SCAN run on Al2GaP2As (space group No. 156) finished: calculated electronic band gap = 1.49 eV